Simulation summary

* H-transfer step from adsorbed CH3C(O)CHCHCHC to the Ru(0001) surface, CH3C(O)CHCHCHC* → CH3C(O)CHCCHC* + H*: rev-vdW-DF2 breaking C-H bond distance at the TS 1.58 Å, ν_imag of the transition state (magnitude, slab frozen) 834 1/cm, net Bader charge of the adsorbate at the transition state -1.15 e, zero-point energy contribution to the forward activation barrier -0.17 eV